Calculated properties

KCrAs2S7 [C2, monoclinic]; GGA-PBEsol; maximum local spin moment 2.679 μB
CoCrS2Br2 [Pmm2, orthorhombic]; LDA; maximum local spin moment 2.699 μB
cobalt aluminide (CoAl) [P4/mmm, tetragonal], Ge(Al) center, -0.5% (001) epitaxial strain, dopant fraction 1/16; GGA-PBE; maximum local spin moment 0.074 μB
MgZnO2 [P3m1, trigonal], N(O) center (next to 3 Mg and 1 Zn), biaxial ε_∥ = +0.8% on (0001), 16.7% N; GGA-PBE (remark: doubtful); maximum local spin moment 0.439 μB
LiBa3Ru2O9 [P63/mmc]; HSE (remark: not the ground state); maximum local spin moment 1.279 μB
VPt3 [Pm-3m], neutral H interstitial, 32-atom cell; GGA-PBE (remark: doubtful); maximum local spin moment 1.275 μB
vanadium dioxide (VO2), slab model of the (100) surface, t ≈ 11 Å, outermost O atoms replaced with Se; HSE06+D3(BJ)-ATM; maximum local spin moment 1.074 μB
L12 MnPt3 [Pm-3m], (111) surface, 8.9 Å film; r²SCAN; maximum local spin moment 4.170 μB